Calculated properties

We ran r²SCAN on Al (Fm-3m) (in shear on (110) along [1-10], other stresses relaxed) (remark: past the first instability in r2SCAN) and found that its Al–Al distance for the most elongated Al–Al neighbor pair under 20% shear strain is 3.003 Å, its Al–Al distance for the most elongated Al–Al neighbor pair under 21% shear strain is 3.015 Å, its Al–Al distance for the most elongated Al–Al neighbor pair under 21.9% shear strain is 3.025 Å, its Al–Al distance for the most elongated Al–Al neighbor pair under 22.8% shear strain is 3.036 Å and its Al–Al distance for the most elongated Al–Al neighbor pair under 24.5% shear strain is 3.063 Å.